[PET-OMat-S (machine-learned potential)] ZnCuAgSiTe3Se (P1, no. 1): E_f = -0.2 eV atom⁻¹
[r²SCAN] Ba3Mg2Cu2P4 (P-3m1): E_f = -1.0 eV atom⁻¹
[MS-PBEl] SnGe5C2 (R3m) (remark: doubtful: it includes the strain energy of another functional's geometry): E_f = 0.5 eV atom⁻¹
[r²SCAN+SOC] hafnium zirconium copper nitride Hf2ZrCuN (P4/mmm, no. 123): E_f = -0.8 eV atom⁻¹
[GGA-PBEsol] OsRbCsO2F4 (Cm, no. 8): E_f = -2.1 eV atom⁻¹
[WC] LuHfNbO6 (P-31c) (remark: doubtful: it includes the strain energy of another functional's geometry): E_f = -3.2 eV atom⁻¹
[BEEF-vdW] Ni6In5Sn intermetallic (R32, no. 155): E_f = -0.1 eV atom⁻¹
[optB88-vdW] TiRhCu2Al8 intermetallic (P422, no. 89): E_f = -0.3 eV atom⁻¹
[r²SCAN+rVV10] La2AlSi2 (Immm): E_f = -0.7 eV atom⁻¹
[optB86b-vdW] cesium sodium iodide CsNaI2 (P4/nmm, no. 129): E_f = -1.7 eV atom⁻¹
[r²SCAN+D3(BJ)] magnesium platinum oxide MgPtO3 (Cmcm, no. 63): E_f = -1.5 eV atom⁻¹
[optPBE-vdW] yttrium scandium copper telluride YScCu2Te4 (P2/m, no. 10): E_f = -0.8 eV atom⁻¹
[LDA] Cr2Ru5Ir intermetallic (I4/mmm, no. 139) (remark: not the ground state; doubtful: it includes the strain energy of another functional's geometry): E_f = 0.0 eV atom⁻¹
[LDA] Hg5S4Se (I4/mmm, no. 139): E_f = -0.1 eV atom⁻¹
[GGA-PBEsol] AgFr2SbBr2Cl4 (I4/mmm, no. 139): E_f = -1.3 eV atom⁻¹
[r²SCAN+SOC] TiIrGa5 intermetallic (P4/mmm, no. 123): E_f = -0.4 eV atom⁻¹
[rev-vdW-DF2] silver hafnium selenide Ag2HfSe3 (Imm2, no. 44): E_f = -0.6 eV atom⁻¹
[MACE-MPA-0 (machine-learned potential)] Pb2RbCsSTe2 (Cm, no. 8) (remark: doubtful: it relaxed to a cell whose proportions differ from the given one's by over 8%): E_f = -0.7 eV atom⁻¹
[MACE-MPA-0 (machine-learned potential)] TaNb4Mo (Cmmm): E_f = 0.0 eV atom⁻¹
[GGA-PBEsol] barium palladium antimonide BaPdSb (P-6m2, no. 187): E_f = -0.9 eV atom⁻¹
[MACE-MPA-0+D3(BJ) (machine-learned potential)] Cs3Au2Cl (Immm): E_f = -0.8 eV atom⁻¹
[HSE] beryllium cadmium tin antimonide BeCdSn2Sb4 (I-4, no. 82): E_f = -0.1 eV atom⁻¹
[r²SCAN-L] ZrTiPd intermetallic (P4/mmm, no. 123): E_f = -0.4 eV atom⁻¹
[LDA] AlIn2As2Sb (P3m1, no. 156) (remark: doubtful: it includes the strain energy of another functional's geometry): E_f = -0.2 eV atom⁻¹